Computed values

* 4H-SiC(0001) surface with each topmost Si atom terminated by one OH group, band of the Si-O stretch of OH bonded to Si (the higher in wavenumber of 2 such; one mode per cell) at the reacting site before the step O-H* + HfCl4 → O-HfCl3* + HCl, in-plane cell area of 1.0 nm²: GGA-PBEsol (remark: not checked against measurements; an idealized termination) infrared intensity per cell for polarization perpendicular to the surface 300 km/mol